Within PET-OMAD-S (machine-learned potential), ordered Cs₀.₅Rb₀.₅MgSb (#99) is found to have a bulk elastic modulus of 20 GPa.
O₄ScTa (#14) was studied in r2SCAN, where its average distance from the Ta site to its 6 nearest neighbors equals 1.992 angstrom.